{"compound": "ZnS", "space_group": "P4₂/mnm, tetragonal", "method": "DFT-r2SCAN", "donor level depth EC − ED (hydrogenic model) [meV]": 46.8, "donor Bohr radius [Å]": 18.8, "static dielectric constant for point-charge screening": 8.2}
{"compound": "Li₂Cd₃SnP₄", "space_group": "I4̄2m, tetragonal", "method": "r2SCAN+rVV10", "donor level depth EC − ED (hydrogenic model) [meV]": 4.6, "donor Bohr radius [Å]": 97.2, "static dielectric constant for point-charge screening": 16.0}
{"compound": "LiZr2N3", "space_group": "Immm", "method": "DFT-r2SCAN", "donor level depth EC − ED (hydrogenic model) [meV]": 2.5, "donor Bohr radius [Å]": 53.6, "static dielectric constant for point-charge screening": 53.4}
{"compound": "CaGa2SiAs4", "space_group": "I-42m", "method": "DFT-r2SCAN", "donor level depth EC − ED (hydrogenic model) [meV]": 4.3, "donor Bohr radius [Å]": 110.6, "static dielectric constant for point-charge screening": 15.1}
{"compound": "BiSb₃S₆", "space_group": "P2₁/m, monoclinic", "method": "r2SCAN+rVV10", "donor level depth EC − ED (hydrogenic model) [meV]": 2.6, "donor Bohr radius [Å]": 61.8, "static dielectric constant for point-charge screening": 45.9}
{"compound": "Bi₃InS₆", "space_group": "P2₁/m, monoclinic", "method": "r2SCAN+rVV10", "donor level depth EC − ED (hydrogenic model) [meV]": 1.5, "donor Bohr radius [Å]": 81.1, "static dielectric constant for point-charge screening": 62.9}
{"compound": "trigonal Se", "space_group": "P3₁21, trigonal", "method": "r2SCAN+rVV10", "donor level depth EC − ED (hydrogenic model) [meV]": 24.4, "donor Bohr radius [Å]": 26.0, "static dielectric constant for point-charge screening": 11.4}
{"compound": "chalcopyrite CuBSe₂", "method": "DFT-r2SCAN", "donor level depth EC − ED (hydrogenic model) [meV]": 63.4, "donor Bohr radius [Å]": 11.4, "static dielectric constant for point-charge screening": 9.9}